First-principles data

At the MACE-MPA-0+D3(BJ) (machine-learned potential) level, monoclinic HgMg$_5$O$_6$ in C2/m (remark: doubtful: the cell and its end members may not have kept one structure) shows a ΔH$_{mix}$ relative to HgO (P3221) and MgO (P3221) of 92.92 meV/atom.